r2SCAN gives As2OYb4 (space group I4/mmm) a plasma energy ħω_p of 0.76 eV, a r.m.s. Fermi speed of 1.94 ×10⁵ m/s, a resistivity–mean free path product (ρλ) of 184 ×10⁻¹⁶ Ω m², a minimum plasma energy ħω_p of 0.50 eV, a max. plasma freq. of 0.86 eV and a best-axis ρλ of 150 ×10⁻¹⁶ Ω m².

r2SCAN predicts that the W-Co-Ir compound W2Co3Ir3 (space group Pm) has a bulk modulus B of 294 GPa.